DFT results

| Crystal | Symmetry | System | Theory | Remark | Work function [eV] |
|---|---|---|---|---|---|
| AlCo$_{2}$U$_{2}$(100) surface | P4/mbm | 3.5 Å thick film | r2SCAN meta-GGA | doubtful | 2.78 |
| CaIrNiP$_{2}$(100) surface | I-4m2 | 9.9 Å thick film | GGA-PBEsol | - | 4.04 |